{"compound": "C5Cl3BrOS", "space_group": "P21/c", "method": "DFT (LDA)", "remark": "doubtful", "orientationally averaged effective hole mass (harmonic average) [m_0]": 5.573}
{"compound": "SrHfO₃", "space_group": "Cmcm", "method": "DFT (r2SCAN)", "remark": "doubtful", "orientationally averaged effective hole mass (harmonic average) [m_0]": 1.787}
{"compound": "Cd₅Zn₂STe₆", "space_group": "Cm", "method": "DFT-PBEsol", "orientationally averaged effective hole mass (harmonic average) [m_0]": 0.154}
{"compound": "Cu₂SiSe₃", "space_group": "P2₁/c", "system": "(001) biaxial strain, ε = +0.75%", "method": "DFT-PBEsol", "orientationally averaged effective hole mass (harmonic average) [m_0]": 1.105, "E_strain [meV per atom]": 0.581, "direction-averaged in-plane stress σip (positive for tension) [GPa]": 0.642}
{"compound": "W₃MoS₈", "space_group": "Imm2", "system": "pressure: 4 GPa", "method": "rev-vdW-DF2", "orientationally averaged effective hole mass (harmonic average) [m_0]": 0.597}
{"compound": "MoSbF6", "space_group": "R-3", "method": "mBJ", "orientationally averaged effective hole mass (harmonic average) [m_0]": 3.089, "largest atomic spin magnetic moment [μ_B]": 2.673}
{"compound": "C₁₈H₁₀Cl₂O₂Te₂", "space_group": "P2₁/c", "method": "r2SCAN+D3(BJ)", "orientationally averaged effective hole mass (harmonic average) [m_0]": 3.031}
{"compound": "LuInOSe₂", "space_group": "P4/nmm", "method": "r2SCAN+SOC", "orientationally averaged effective hole mass (harmonic average) [m_0]": 0.459}